Tm3Ni6Si2 (space group Im-3m) / r²SCAN / Im ε_inter at ħω = 0.5 eV 88 / Im ε_inter at ħω = 0.75 eV 63 / Im ε_inter at ħω = 1 eV 29 / Im ε_inter at ħω = 1.25 eV 21 / Im ε_inter at ħω = 1.5 eV 32 / Im ε_inter at ħω = 2 eV 28
LaPd12Bi3 (space group P4/mmm) / r²SCAN / nearest-neighbour Pd–Pd distance 2.85 Å / NN Pd–Bi separation 2.87 Å / NN La–Pd separation 2.94 Å
Ba1 Ga2 In1 Mg1 (space group I4̄m2, #119) / r²SCAN / CIE 1976 lightness 78 / CIE 1976 a* coordinate 1 / yellowness (b*) -4 / metric chroma C*ab 4
Al1 Ba1 Np1 O6 (space group P312, #149) / r²SCAN / volume 15 Å³ per atom
Ru1 Sn4 (space group I4/mmm, #139) / r²SCAN / reflectivity (450 nm) 53 % / reflectivity (550 nm) 49 % / reflectivity (633 nm) 47 % / reflectivity (650 nm) 45 %
ScNi4Ir (space group F-43m) / r²SCAN / elastic shear modulus 98.4 GPa / modulus of elasticity in tension 254 GPa / Poisson's ratio 0.29 / density 10.5 g cm⁻³ / K 204 GPa / universal elastic anisotropy index 0.02
Zr2AuZn (space group P4/mmm) / r²SCAN / reflectivity (450 nm) 50 % / reflectivity (550 nm) 50 % / reflectivity (633 nm) 54 % / reflectivity (650 nm) 56 %
krauskopfite (BaSi₂O₄(OH)₂·2H₂O) / HSE / computed E_gap 7.0 eV